Task: estimate the DFT-HSE06 result for Ba4Pb3TiO12 (R-3c).
Answer: formation energy -2.05 eV/atom

Q: What does an optimally tuned hybrid (PBE-based, with a spin-orbit correction) give for YCuSe2 (P3m1)?
A: The calculated excess of the least direct gap over the band gap, by the optimally tuned hybrid is 0.56 eV.

Q: What does the study of a defect (r2SCAN, against HSE06's band edges) give for boron at the silicon position in BaGeSi5N8 (Cc, monoclinic)?
A: The dopant's formation energy in mid-gap is 0.51 eV.

Task: estimate the r2SCAN+rVV10 result for a (0 1 3) slab of (CO2)2(SO3) (P2_1, monoclinic).
Answer: surface energy 0.13 J/m2

Q: What does DFT-HSE06 give for Ga4SnSe7 (Pc)?
A: The calculated least direct gap is 2.72 eV and the calculated band gap with spin-orbit coupling is 2.58 eV.
In the lab, Ga4SnSe7 (Pc) shows a band gap of 2.55 eV (monoclinic, single crystal).

Q: What does a learned potential, on a structure that the potential relaxed and DFT didn't give for KGe2 (potassium germanide) (R-3m, rhombohedral)?
A: The volume by a learned potential, on a structure that it relaxed and DFT didn't is 32.10 Å³ per atom, the formation energy by a learned potential, on a structure that it relaxed and DFT didn't is -0.028 eV per atom and the energy above rivals by a learned potential, on a structure that it relaxed and DFT didn't is 121 meV per atom.

Task: estimate the r2SCAN+rVV10 result for a LiZnBeAlSe4(1 0 0) slab (Pc, monoclinic).
Answer: surface energy 0.57 J/m2

Task: estimate the DFT-HSE06 result for La2MoO6 (lanthanum molybdenum oxide) (I-42m, tetragonal).
Answer: static dielectric constant 14.3

Task: estimate the DFT-r2SCAN result for TaNi12Ge3 (tantalum nickel germanide) (P4/mmm, tetragonal).
Answer: density 10.14 g/cm³, energy above competing phases 23 meV/atom, cohesive energy 4.96 eV/atom and states at Fermi level 0.39 per eV per atom

Q: What does r2SCAN+rVV10 give for BaLa3Sb3 (R3c)?
A: The density is 6.40 g/cm³, the energy above competing phases is 36 meV/atom, the cohesive energy is 4.65 eV/atom and the states at Fermi level is 1.03 per eV per atom.

Task: estimate the DFT-r2SCAN result for an ordered W0.8Mo0.2(1 0 7) slab (I4/mmm, tetragonal).
Answer: work function 4.37 eV

Task: estimate the DFT-r2SCAN result for KY3Si4 (potassium yttrium silicide) (Pmmn, orthorhombic).
Answer: volume 23.7 Å³/atom